{"compound": "BaCoV2O8", "space_group": "P-3", "method": "r2SCAN+U", "EFG tensor eigenvalue Vzz for Ba [×10²¹ V/m²]": -4.32, "EFG asymmetry parameter η at the Ba site": 0.00, "unsigned quadrupole coupling constant (QCC) of Ba [MHz]": 24.7, "maximum barium nuclear quadrupole resonance (NQR) frequency [MHz]": 12.3, "EFG tensor eigenvalue Vzz for Co [×10²¹ V/m²]": 14.2, "EFG asymmetry parameter η at the Co site": 0.00}
{"compound": "BaMg2Bi2", "space_group": "I4/mmm", "method": "r2SCAN shifted to the HSE06 gap + spin-orbit coupling", "index of refraction at 589 nm for light polarized perpendicular to the c-axis": 4.19, "RI at 589 nm (along c)": 4.92}
{"compound": "LaPt2ZnGa", "space_group": "I-4m2", "method": "DFT-r2SCAN", "single-crystal elastic constant C11 [GPa]": 143, "single-crystal elastic constant C12 [GPa]": 97.2, "single-crystal elastic constant C13 [GPa]": 115, "single-crystal elastic constant C33 [GPa]": 155, "single-crystal elastic constant C44 [GPa]": 28.1, "single-crystal elastic constant C66 [GPa]": 3.8}
{"compound": "SmCsSe2", "space_group": "R-3m", "method": "DFT-HSE06", "remark": "4f levels left out", "computed min. direct gap [eV]": 3.22}
{"compound": "Nb2CaKO6F", "space_group": "Imma", "method": "DFT-r2SCAN", "EFG tensor eigenvalue Vzz for K [×10²¹ V/m²]": -1.64, "EFG asymmetry parameter η at the K site": 0.14, "unsigned quadrupole coupling constant (QCC) of K [MHz]": 2.39, "maximum potassium nuclear quadrupole resonance (NQR) frequency [MHz]": 1.20, "EFG tensor eigenvalue Vzz for Ca [×10²¹ V/m²]": -6.48, "EFG asymmetry parameter η at the Ca site": 0.19}
{"compound": "BaTi8O16", "space_group": "C2/c", "method": "r2SCAN+U", "linear pressure coefficient of Eg [meV/GPa]": -12.2, "computed band gap volume deformation potential [eV]": 1.57, "relative change in magnetic moment per unit volumetric strain, (dM/M)/(dV/V)": -0.02, "hydrostatic bulk modulus [GPa]": 129}
{"compound": "Zr3GeC", "space_group": "Cmcm", "method": "DFT-r2SCAN", "mean Bader basin volume V_Bader of Zr [Å3]": 15.6, "mean Bader basin volume V_Bader of Ge [Å3]": 25.7, "mean Bader basin volume V_Bader of C [Å3]": 15.1}
{"compound": "Cu3Zr4", "space_group": "I4/mmm", "method": "DFT-r2SCAN", "ρλ along the worst axis [×10⁻¹⁶ Ω m²]": 22.3}
{"compound": "HgCuBaF6", "space_group": "C2", "method": "DFT-r2SCAN", "formation enthalpy [eV/atom]": -2.50}
{"compound": "Mn2OsC6N6", "space_group": "P-31m", "method": "DFT-r2SCAN", "mean Bader basin volume V_Bader of Mn [Å3]": 10.5, "mean Bader basin volume V_Bader of Os [Å3]": 14.1, "mean Bader basin volume V_Bader of C [Å3]": 10.8, "mean Bader basin volume V_Bader of N [Å3]": 18.1}
{"compound": "Ta5Al3C", "space_group": "P63/mcm", "method": "DFT-r2SCAN", "electronic DOS at the Fermi energy [per eV per atom]": 0.30}
{"compound": "BaMnB2O5", "space_group": "P21/c", "method": "r2SCAN+U", "mean Bader basin volume V_Bader of Ba [Å3]": 23.8, "mean Bader basin volume V_Bader of Mn [Å3]": 11.6, "mean Bader basin volume V_Bader of B [Å3]": 1.6, "mean Bader basin volume V_Bader of O [Å3]": 15.7}
{"compound": "GaIn2Mg8", "space_group": "C2/m", "method": "DFT-r2SCAN", "imaginary dielectric function ε2 (interband only) at 3 eV": 4.9, "imaginary dielectric function ε2 (interband only) at 5 eV": 0.99}
{"compound": "ThIr2", "space_group": "Fd-3m", "method": "DFT-r2SCAN", "imaginary dielectric function ε2 (interband only) at 0.5 eV": 30, "imaginary dielectric function ε2 (interband only) at 0.75 eV": 49, "imaginary dielectric function ε2 (interband only) at 1 eV": 43, "imaginary dielectric function ε2 (interband only) at 1.25 eV": 26, "imaginary dielectric function ε2 (interband only) at 1.5 eV": 50, "imaginary dielectric function ε2 (interband only) at 2 eV": 37}
{"compound": "HfZn2Cl8", "space_group": "C2/m", "method": "r2SCAN+rVV10", "cohesive energy with SOC [eV/atom]": 3.52}
{"compound": "AcLiO2", "space_group": "Cmcm", "method": "r2SCAN shifted to the HSE06 gap", "n(0)": 1.98, "clamped-ion dielectric permittivity ε(∞)": 3.90, "real part of the complex refractive index at 589 nm": 2.01, "Δn(λ → ∞)": 0.059, "birefringence at a wavelength of 589 nm": 0.061, "νd": 43}